According to transition-state theory on RPBE with r2SCAN+rVV10's prefactor, a single Cu adatom at a close-packed Cu(100) step with Mg occupying half of the edge sites in alternation (remark: the same calculation in r2SCAN+rVV10 missed its lab check on barriers; the adatom is metastable, as it's lower once it enters or rearranges the surface; the added element's arrangement is assumed) has an on-terrace surface-diffusion hopping rate per path at 25 °C of 6200 s⁻¹, an on-terrace surface-diffusion hopping rate per path at 100 °C of 360000 s⁻¹, an on-terrace surface-diffusion hopping rate per path at 250 °C of 3.6e+07 s⁻¹ and an on-terrace surface-diffusion hopping rate per path at 400 °C of 4.7e+08 s⁻¹.